DFT results

1. WRu (R-3m): r2SCAN meta-GGA atomic volume 14.9 Å^3/atom
2. cassiterite (stannic oxide), at 12 GPa: DFT (PBEsol) (remark: without LO-TO splitting) highest Γ-point phonon frequency 803 cm-1 [experimental value: SnO2 (rutile, P42/mnm) at ambient pressure: highest zone-centre phonon 776 cm⁻¹ (B2g Raman)]
3. SrEu (Cmmm), +1.5% shear strain between [010] and [001]: PBE+D3(BJ)+U total magnetic moment per atom 0.00 μ_B/atom
4. trigonal gallium aluminum nitride (GaAl5N6) (P31m, trigonal), (11-20) biaxial strain, ε = +1%: DFT (PBE) strain component in the direction normal to (11-20) -0.586 %
5. tetragonal hafnium germanate (I4_1md, tetragonal), in the HfSnO4 lattice: PBEsol+U computed minimum direct band gap 0.919 eV
6. hexagonal chromium tantalum selenide (CrTaSe4) (P-6m2, hexagonal): rev-vdW-DF2 (remark: doubtful: a missing or small moment may come from starting with too little spin, or none) density of states within about 0.2 eV of the Fermi energy 0.473 states/eV per atom
7. orthorhombic barium lead zirconium oxide (BaPbZr2O6) (Pmm2, orthorhombic), +1.6% [001] uniaxial strain: LAK electron effective mass 0.71 m₀
8. monoclinic SnSiO4 (P2, monoclinic): MACE-MPA-0 (machine-learned potential) (remark: without LO-TO splitting) highest Γ-point phonon frequency 1002 cm-1